DFT results

With r²SCAN, we obtain for a W atom occupying a Mo lattice site in hexagonal Mo-Ru compound MoRu (#187) (1 in 18) a substitutional energy of 0.1 eV.
With GGA-PBEsol, we obtain for tetragonal ordered AlP0.4As0.6 (100) (#119) (4.0 Å film) an EA of 3.7 eV.
Calculations on orthorhombic Al2In2P3Sb (#38) with PET-OMAD-S (machine-learned potential) yield a G_VRH of 29.66 GPa, a Young's modulus (Voigt–Reuss–Hill average) of 77.10 GPa, a Poisson's ratio (Hill) of 0.300, a HV (empirical estimate) of 4.478 GPa, a longitudinal acoustic velocity (polycrystalline average) of 4.987 km s⁻¹ and a shear sound speed (polycrystalline) of 2.667 km s⁻¹.
With optB88-vdW, we obtain for TiMoSi4 (F222) a computed energy gap of 0.0 eV.
Calculations on trigonal CuFeOSe (11-20) (#156) (7.0 Å film) with GGA-PBE (remark: not the ground state) yield a mean nearest-neighbour (NN) spacing of 2.039 Å, a z_max − z_min of the slab's atomic positions of 6.551 Å and a minimum nearest-neighbour distance of 1.855 Å.
Calculations on triclinic CN7Si6 (#1) (close pair) with GGA-PBEsol yield a largest local spin magnetic moment μ_spin of 0.413 Bohr magnetons and a pair interaction energy E_int (negative values indicate attraction) of -0.308 eV.
Calculations on cubic Lu-Au-In compound LuAu2In (#225) with AM05 yield a density of states N(E) averaged over approximately EF ± 0.4 eV of 0.371 states/eV per atom.
Experimentally, O2Ti (rutile, P42/mnm) has a mean surface energy of 2.2 J/m² (anhydrous surface). Calculations on baddeleyite-type O2Ti (001) (10.0 Å film) with SevenNet-0 (machine-learned potential) yield a specific surface energy of 0.6 J/m^2.
Calculations on a Si atom occupying a N lattice site (next to 4 Sc and 2 Y) in orthorhombic yttrium scandium nitride Y2Sc3N5 (#71) (1 in 15) with HSEsol (remark: doubtful: the moment doesn't fit the electron count, so bands are partly filled on this k-mesh) yield a computed largest energy gap near the Fermi level of 0.253 eV, a computed HOMO-LUMO energy gap ΔEHL of 0.000 eV, a net μ_spin per cell of 1.494 Bohr magnetons and a largest local spin magnetic moment μ_spin of 0.256 Bohr magnetons.
Calculations on the (110) surface of antifluorite Li2Se (Fm-3m) (17.0 Å film) with GGA-PBE yield an EA of 2.1 eV.
Calculations on a neutral Li interstitial in BaSrHf2O6 (Cmmm) (30-atom cell, from the pure elements) with GGA-PBE yield a formation energy E_f of 2.5 eV.
Calculations on a Ga atom occupying a Si lattice site (site 4 of 4) in triclinic O2Si (#1) (1 in 8) with revTPSS yield a net μ_spin per cell of 1 Bohr magnetons and a largest local spin magnetic moment μ_spin of 0.191 Bohr magnetons.